First-principles data

Crystal; Space group; Method; Least direct gap by G0W0 from r2SCAN [eV]; Excess of the least direct gap over the band gap by G0W0 from r2SCAN [eV]
WNbRbO6; Ima2; G₀W₀@r2SCAN; 4.64; 0.17